Relaxed structures from a DFT study of these cases, among others:
- the reaction Fe* + F* + HCl(g) → FeCl* + HF(g) at a top Fe atom (originally bonded to 5 F) on FeF3(01-12) at its fivefold site
- the reaction FeCl* + 2 F* → Fe vacancy + FeF2Cl(g) at a top Fe atom (originally bonded to 5 F) on FeF3(01-12) at its fivefold site
- the reaction Fe* + 3 F* → Fe vacancy + FeF3(g) at a top Fe atom (originally bonded to 5 F) on FeF3(01-12) at its fivefold site
- the reaction Fe* + 3 F* + HCl(g) → Fe vacancy + FeF2Cl(g) + HF(g) at a top Fe atom (originally bonded to 5 F) on FeF3(01-12) at its fivefold site
- the vacancy left by removing a top Fe atom (originally bonded to 5 F) and 3 F on FeF3(01-12) at its fivefold site
- the etch reaction FeF3(s) + HCl(g) → FeF2Cl(g) + HF(g) of bulk FeF3 (R-3c)
- the reaction Fe* + F* + SiCl4(g) → FeCl* + SiFCl3(g) at a top Fe atom (originally bonded to 5 F) on FeF3(01-12) at its fivefold site
- the reaction Fe* + 3 F* + SiCl4(g) → Fe vacancy + FeF2Cl(g) + SiFCl3(g) at a top Fe atom (originally bonded to 5 F) on FeF3(01-12) at its fivefold site

They can include metastable forms and reference structures, such as a clean host or a free molecule. Learned potentials proposed many of the starting structures, and made any amorphous part.

A slab (1 Cl, 89 F and 30 Fe atoms), relaxed in r2SCAN+rVV10 with the first 35 atoms held:
120
Lattice="11.2976 0 0 0.6226 11.7388 0 0 0 30" pbc="T T F"
F 10.87 0.518 6
F 6.476 2.865 6
F 2.081 5.213 6
F 8.985 7.561 6
F 4.59 9.909 6
F 7.945 0.934 7.412
F 1.896 1.211 7.366
F 3.55 3.282 7.412
F 8.799 3.559 7.366
F 10.453 5.63 7.413
F 4.404 5.906 7.366
F 6.058 7.978 7.412
F 11.307 8.254 7.366
F 1.664 10.325 7.412
F 6.913 10.602 7.366
Fe 0.173 0.32 7.643
Fe 7.076 2.668 7.643
Fe 2.681 5.016 7.643
Fe 9.584 7.363 7.643
Fe 5.19 9.711 7.643
Fe 3.586 1.542 8.136
Fe 10.489 3.89 8.136
Fe 6.094 6.238 8.136
Fe 1.7 8.586 8.136
Fe 8.603 10.933 8.136
F 5.468 1.692 8.249
F 1.074 4.04 8.248
F 7.977 6.388 8.249
F 3.582 8.736 8.249
F 10.486 11.083 8.249
F 10.709 2.02 8.266
F 6.314 4.368 8.265
F 1.92 6.716 8.266
F 8.823 9.063 8.266
F 4.428 11.411 8.266
F 0.761 0.174 9.607
F 7.659 2.526 9.606
F 3.266 4.88 9.605
F 10.189 7.209 9.594
F 5.727 9.584 9.632
F 8.075 11.382 9.842
F 3.07 1.956 9.86
F 9.976 4.304 9.86
F 5.588 6.642 9.863
F 1.207 9 9.869
F 9.72 0.365 11.034
F 9.641 9.527 11.037
F 4.597 0.141 11.13
F 0.194 2.48 11.078
F 5.326 2.711 11.085
F 7.101 4.822 11.101
F 0.93 5.067 11.084
F 2.716 7.194 11.089
F 7.848 7.394 11.069
F 3.435 9.779 11.133
Fe 0.302 0.581 11.378
Fe 7.211 2.925 11.382
Fe 2.82 5.295 11.378
Fe 9.733 7.626 11.358
Fe 5.325 9.977 11.444
Fe 3.749 1.774 11.71
Fe 10.669 4.111 11.71
Fe 6.278 6.462 11.716
Fe 1.885 8.819 11.739
Fe 8.783 11.148 11.661
F 7.197 10.117 11.913
F 2.107 0.811 12.017
F 7.319 1.101 12.011
F 9.028 3.149 12.01
F 2.883 3.472 12.002
F 4.637 5.495 12.019
F 9.81 5.804 12.009
F 11.544 7.847 12.021
F 5.4 8.13 12.021
F 0.996 10.502 12.027
F 11.008 1.043 13.237
F 2.272 5.792 13.229
F 9.213 8.116 13.205
F 6.683 3.36 13.258
F 4.883 10.399 13.302
F 9.45 11.042 13.429
F 4.306 1.69 13.487
F 11.249 3.91 13.484
F 6.893 6.328 13.485
F 2.463 8.689 13.523
F 7.098 11.313 14.249
F 10.729 6.198 14.711
F 1.949 1.728 14.797
F 3.797 3.957 14.803
F 8.95 3.996 14.833
F 4.607 6.45 14.811
F 6.451 8.677 14.808
Fe 9.871 7.859 14.913
F 1.815 10.959 14.912
Fe 0.273 0.852 14.985
Fe 7.224 3.25 15.016
Fe 2.911 5.607 14.951
F 11.558 8.674 14.965
Fe 5.595 10.366 15.088
F 8.085 1.546 15.189
Fe 8.752 11.349 15.267
Fe 3.787 2.083 15.41
Fe 10.805 4.362 15.418
Fe 6.445 6.812 15.416
Fe 2.132 9.099 15.5
F 4.04 0.184 15.631
F 1.427 4.655 15.65
F 9.202 9.501 15.571
F 5.713 2.37 15.715
F 6.64 4.87 15.749
F 8.391 6.983 15.674
F 4.046 9.388 15.668
F 10.641 11.715 15.712
F 10.975 2.448 15.791
F 2.32 7.17 15.801
F 3.269 2.479 17.05
F 10.303 4.849 17.037
Cl 7.184 10.962 16.956
F 5.955 7.215 17.059
F 1.676 9.488 17.159

A slab (1 Cl, 89 F and 30 Fe atoms), relaxed in r2SCAN+rVV10 with the first 35 atoms held:
120
Lattice="11.2976 0 0 0.6226 11.7388 0 0 0 30" pbc="T T F"
F 10.87 0.518 6
F 6.476 2.865 6
F 2.081 5.213 6
F 8.985 7.561 6
F 4.59 9.909 6
F 7.945 0.934 7.412
F 1.896 1.211 7.366
F 3.55 3.282 7.412
F 8.799 3.559 7.366
F 10.453 5.63 7.413
F 4.404 5.906 7.366
F 6.058 7.978 7.412
F 11.307 8.254 7.366
F 1.664 10.325 7.412
F 6.913 10.602 7.366
Fe 0.173 0.32 7.643
Fe 7.076 2.668 7.643
Fe 2.681 5.016 7.643
Fe 9.584 7.363 7.643
Fe 5.19 9.711 7.643
Fe 3.586 1.542 8.136
Fe 10.489 3.89 8.136
Fe 6.094 6.238 8.136
Fe 1.7 8.586 8.136
Fe 8.603 10.933 8.136
F 5.468 1.692 8.249
F 1.074 4.04 8.248
F 7.977 6.388 8.249
F 3.582 8.736 8.249
F 10.486 11.083 8.249
F 10.709 2.02 8.266
F 6.314 4.368 8.265
F 1.92 6.716 8.266
F 8.823 9.063 8.266
F 4.428 11.411 8.266
F 0.767 0.178 9.602
F 7.659 2.525 9.603
F 3.276 4.869 9.598
F 10.171 7.216 9.601
F 5.765 9.576 9.616
F 3.092 1.946 9.87
F 9.97 4.307 9.857
F 5.587 6.657 9.863
F 1.175 9.016 9.852
F 8.09 11.357 9.858
F 2.704 7.188 11.043
F 4.598 0.145 11.105
F 9.723 0.375 11.067
F 0.199 2.488 11.068
F 5.327 2.712 11.109
F 7.098 4.836 11.078
F 0.932 5.067 11.058
F 7.832 7.413 11.079
F 9.61 9.53 11.067
F 3.441 9.768 11.091
Fe 0.311 0.59 11.372
Fe 7.219 2.937 11.375
Fe 2.818 5.29 11.365
Fe 9.719 7.631 11.371
Fe 5.327 9.985 11.396
Fe 3.765 1.77 11.742
Fe 10.673 4.12 11.705
Fe 6.274 6.468 11.722
Fe 1.872 8.814 11.693
Fe 8.787 11.162 11.706
F 2.123 0.812 12.023
F 7.303 1.115 12.018
F 9.034 3.156 12.011
F 2.895 3.463 12.005
F 4.629 5.513 12.013
F 9.802 5.806 12.011
F 11.532 7.848 12.001
F 5.41 8.16 12.034
F 7.154 10.191 12.003
F 1.008 10.506 12.006
F 11.086 1.067 13.232
F 6.688 3.42 13.227
F 2.274 5.794 13.205
F 9.191 8.1 13.228
F 4.812 10.468 13.262
F 4.318 1.586 13.538
F 11.288 3.97 13.466
F 6.869 6.317 13.494
F 2.438 8.644 13.46
F 9.419 11.019 13.464
F 3.86 3.957 14.632
F 7.107 11.139 14.706
F 8.25 1.579 14.828
F 9.011 4.096 14.805
F 10.768 6.265 14.81
F 1.955 10.949 14.808
F 2.091 1.713 14.929
Fe 7.345 3.232 14.94
Fe 2.925 5.58 14.922
F 4.607 6.43 14.875
F 6.449 8.6 14.87
F 11.489 8.78 14.878
Fe 0.404 0.853 14.96
Fe 9.824 7.903 14.952
Fe 5.472 10.207 14.976
Fe 10.854 4.388 15.422
Fe 2.055 9.066 15.42
Fe 8.923 11.423 15.402
Fe 3.921 2.173 15.46
Fe 6.457 6.723 15.468
F 3.987 9.148 15.511
F 5.853 2.328 15.646
F 1.485 4.594 15.632
F 11.028 2.454 15.704
F 6.676 4.805 15.743
F 8.39 6.939 15.694
F 2.209 7.131 15.712
F 9.128 9.497 15.693
F 10.852 11.663 15.678
Cl 4.154 0.012 16.476
F 7.756 0.063 17.034
F 3.466 2.901 17.005
F 10.375 4.786 17.069
F 5.979 7.131 17.112
F 1.675 9.51 17.083

A slab (1 Cl, 89 F and 30 Fe atoms), relaxed in r2SCAN+rVV10 with the first 35 atoms held:
120
Lattice="11.2976 0 0 0.6226 11.7388 0 0 0 30" pbc="T T F"
F 10.87 0.518 6
F 6.476 2.865 6
F 2.081 5.213 6
F 8.985 7.561 6
F 4.59 9.909 6
F 7.945 0.934 7.412
F 1.896 1.211 7.366
F 3.55 3.282 7.412
F 8.799 3.559 7.366
F 10.453 5.63 7.413
F 4.404 5.906 7.366
F 6.058 7.978 7.412
F 11.307 8.254 7.366
F 1.664 10.325 7.412
F 6.913 10.602 7.366
Fe 0.173 0.32 7.643
Fe 7.076 2.668 7.643
Fe 2.681 5.016 7.643
Fe 9.584 7.363 7.643
Fe 5.19 9.711 7.643
Fe 3.586 1.542 8.136
Fe 10.489 3.89 8.136
Fe 6.094 6.238 8.136
Fe 1.7 8.586 8.136
Fe 8.603 10.933 8.136
F 5.468 1.692 8.249
F 1.074 4.04 8.248
F 7.977 6.388 8.249
F 3.582 8.736 8.249
F 10.486 11.083 8.249
F 10.709 2.02 8.266
F 6.314 4.368 8.265
F 1.92 6.716 8.266
F 8.823 9.063 8.266
F 4.428 11.411 8.266
F 0.76 0.176 9.605
F 7.67 2.519 9.599
F 3.27 4.874 9.599
F 10.173 7.218 9.598
F 5.761 9.577 9.619
F 3.066 1.959 9.857
F 9.975 4.307 9.86
F 5.568 6.65 9.856
F 1.207 9.008 9.866
F 8.096 11.342 9.865
F 4.586 0.134 11.108
F 9.723 0.364 11.082
F 0.199 2.487 11.08
F 5.328 2.717 11.053
F 7.099 4.829 11.064
F 0.929 5.069 11.064
F 2.715 7.193 11.087
F 7.83 7.401 11.051
F 9.609 9.528 11.085
F 3.438 9.767 11.104
Fe 0.312 0.587 11.376
Fe 7.214 2.932 11.369
Fe 2.816 5.29 11.367
Fe 9.715 7.628 11.367
Fe 5.324 9.976 11.404
Fe 3.763 1.782 11.702
Fe 10.67 4.12 11.712
Fe 6.272 6.459 11.702
Fe 1.88 8.814 11.735
Fe 8.784 11.159 11.725
F 2.126 0.81 12.012
F 7.294 1.112 12.014
F 9.031 3.154 12.008
F 2.887 3.468 12.003
F 4.628 5.499 12.012
F 9.8 5.807 12.014
F 11.54 7.837 11.987
F 5.409 8.146 12.01
F 7.141 10.202 12.03
F 1.014 10.505 12.027
F 11.07 1.059 13.23
F 6.684 3.405 13.221
F 2.268 5.771 13.214
F 9.131 8.083 13.206
F 4.788 10.401 13.286
F 4.389 1.677 13.455
F 11.265 3.99 13.485
F 6.842 6.294 13.477
F 2.503 8.709 13.516
F 9.369 11.02 13.499
F 11.429 8.825 14.543
F 2.083 1.764 14.763
F 3.849 3.963 14.782
F 8.991 4.088 14.821
F 6.352 8.597 14.779
F 8.234 1.572 14.854
Fe 7.317 3.224 14.947
Fe 2.89 5.584 14.942
F 10.763 6.294 14.862
F 4.554 6.469 14.903
Fe 9.809 7.929 14.92
F 1.965 10.974 14.916
F 7.13 11.098 14.909
Fe 0.423 0.9 14.951
Fe 5.45 10.264 15.011
Fe 3.922 2.094 15.4
Fe 10.824 4.406 15.446
Fe 6.436 6.738 15.433
Fe 1.863 9.079 15.429
Fe 8.97 11.435 15.474
F 4.156 0.193 15.624
F 8.362 6.967 15.636
F 5.844 2.31 15.679
F 11.045 2.474 15.727
F 1.456 4.609 15.677
F 6.639 4.81 15.705
F 2.106 7.148 15.653
F 9.194 9.501 15.75
F 10.885 11.688 15.674
Cl 4.008 9.282 16.45
F 3.388 2.482 17.035
F 1.001 9.306 16.956
F 7.885 0.093 17.126
F 10.325 4.774 17.093
F 6.052 7.097 17.114

A slab (1 Cl, 89 F and 30 Fe atoms), relaxed in r2SCAN+rVV10 with the first 35 atoms held:
120
Lattice="11.2976 0 0 0.6226 11.7388 0 0 0 30" pbc="T T F"
F 10.87 0.518 6
F 6.476 2.865 6
F 2.081 5.213 6
F 8.985 7.561 6
F 4.59 9.909 6
F 7.945 0.934 7.412
F 1.896 1.211 7.366
F 3.55 3.282 7.412
F 8.799 3.559 7.366
F 10.453 5.63 7.413
F 4.404 5.906 7.366
F 6.058 7.978 7.412
F 11.307 8.254 7.366
F 1.664 10.325 7.412
F 6.913 10.602 7.366
Fe 0.173 0.32 7.643
Fe 7.076 2.668 7.643
Fe 2.681 5.016 7.643
Fe 9.584 7.363 7.643
Fe 5.19 9.711 7.643
Fe 3.586 1.542 8.136
Fe 10.489 3.89 8.136
Fe 6.094 6.238 8.136
Fe 1.7 8.586 8.136
Fe 8.603 10.933 8.136
F 5.468 1.692 8.249
F 1.074 4.04 8.248
F 7.977 6.388 8.249
F 3.582 8.736 8.249
F 10.486 11.083 8.249
F 10.709 2.02 8.266
F 6.314 4.368 8.265
F 1.92 6.716 8.266
F 8.823 9.063 8.266
F 4.428 11.411 8.266
F 0.761 0.179 9.603
F 7.665 2.527 9.602
F 3.288 4.863 9.589
F 10.12 7.237 9.628
F 5.764 9.572 9.623
F 1.188 9.034 9.847
F 3.071 1.952 9.859
F 9.975 4.299 9.859
F 5.594 6.652 9.866
F 8.096 11.333 9.867
F 2.745 7.188 11.047
F 4.582 0.126 11.104
F 9.723 0.362 11.086
F 0.197 2.477 11.085
F 5.327 2.719 11.072
F 7.11 4.843 11.079
F 0.943 5.053 11.054
F 7.824 7.428 11.116
F 9.618 9.53 11.146
F 3.441 9.755 11.078
Fe 0.31 0.582 11.376
Fe 7.217 2.943 11.373
Fe 2.828 5.282 11.351
Fe 9.714 7.625 11.439
Fe 5.322 9.969 11.404
Fe 3.765 1.771 11.705
Fe 10.673 4.117 11.705
Fe 6.279 6.465 11.73
Fe 1.875 8.798 11.677
Fe 8.774 11.165 11.727
F 11.592 7.748 11.892
F 2.122 0.812 12.014
F 7.28 1.122 12.003
F 9.035 3.144 12.011
F 2.898 3.46 11.999
F 4.639 5.497 12.015
F 9.787 5.779 12.015
F 5.393 8.147 12.03
F 7.128 10.207 12.038
F 1.045 10.497 11.998
F 11.073 1.021 13.249
F 6.678 3.44 13.224
F 2.31 5.775 13.194
F 9.232 8.035 13.29
F 4.736 10.408 13.291
F 4.365 1.598 13.47
F 11.3 3.983 13.468
F 6.835 6.32 13.518
F 2.526 8.693 13.474
F 9.335 11.096 13.505
F 11.41 9.039 14.097
F 3.852 3.889 14.668
F 2.065 1.636 14.833
F 8.214 1.623 14.836
F 9.013 4.124 14.791
F 10.847 6.334 14.775
F 6.265 8.618 14.84
F 7.03 11.122 14.84
Fe 7.325 3.278 14.946
Fe 2.956 5.525 14.908
Fe 0.341 0.905 14.998
F 4.618 6.384 15.027
Fe 10.002 8.034 15.05
Fe 5.358 10.264 15.024
F 1.762 10.896 15.111
Fe 1.681 8.958 15.235
Fe 3.921 2.066 15.399
Fe 10.852 4.472 15.396
Fe 6.539 6.774 15.485
F 2.126 7.104 15.537
Fe 8.856 11.488 15.451
F 8.459 7.057 15.642
F 4.138 0.175 15.737
F 5.839 2.345 15.653
F 11.038 2.526 15.718
F 1.502 4.589 15.65
F 9.128 9.59 15.685
F 10.146 0.036 15.755
F 6.72 4.847 15.784
F 11.493 8.515 16.376
Cl 3.768 9.265 16.389
F 3.407 2.573 17.008
F 10.37 4.875 17.041
F 7.701 0.142 17.086
F 6.144 7.19 17.152

A molecule (1 Cl, 2 F and 1 Fe atoms, net moment 5 μB), relaxed in r2SCAN+rVV10:
4
pbc="F F F"
Fe 0.034 -0.075 0.017
F 1.63 -0.195 0.73
F -0.839 -1.551 -0.343
Cl -0.825 1.821 -0.403
